Computed values

r²SCAN on a learned potential's geometries run on added helium atom in amorphous Ti37Al27C36, mean over cells (remark: a learned potential made the glass) finished: mean elementary jump distance along the easiest system-spanning path = 1.7 angstrom